Calculated properties

- Pt2 S2 Se1 Te1 (Cm, monoclinic), ε_[100] = -3%, uniaxial: DFT (LDA) mean density of states in a window of roughly ±0.2 eV centred on E_F 0.232 states/eV per atom, ΔE vs. the undeformed cell 4.909 meV atom⁻¹
- Mo1 N2 W1 (P3m1, trigonal), ε_[0001] = +0.75%, uniaxial: DFT-r2SCAN mean density of states in a window of roughly ±0.2 eV centred on E_F 0.631 states/eV per atom, ΔE vs. the undeformed cell 0.911 meV atom⁻¹, axial stress under uniaxial loading (tensile positive) 3.466 GPa
- Cd1 Mg1 S4 Sn2 (Cmmm, orthorhombic): DFT-PBE mean density of states in a window of roughly ±0.2 eV centred on E_F 0.140 states/eV per atom
- Cu1 O4 Sn3 (P4mm, tetragonal), biaxially strained by +4.5% in the (100) plane: DFT (LDA) mean density of states in a window of roughly ±0.2 eV centred on E_F 0.229 states/eV per atom, average in-plane stress (tensile positive) 2.935 GPa